Simulation summary

r²SCAN predicts that heavily vanadium-doped 3C-SiC (F-43m, doping concentration 1.5×10²¹ cm⁻³, 3.12% C-site substitution) (ordered neutral dopants, r2SCAN lattice parameters of the pristine host, site symmetry 3m, spin-orbit coupling neglected) (remark: not checked against measurements; its carriers are neither clearly free nor bound; the valence band edge is ill-defined) has a theoretical mean energy of the lowest majority-spin V d level in the gap above the valence band edge of 0.36 eV, a theoretical bottom of the lowest majority-spin V d level in the gap (above the valence band edge) of 0.18 eV, a theoretical top of the lowest majority-spin V d level in the gap above the valence band edge of 0.51 eV, a percentage occupation of the lowest majority-spin V d-derived level in the band gap of 100 % and a share on V of the lowest majority-spin V d level in the gap of 46 %.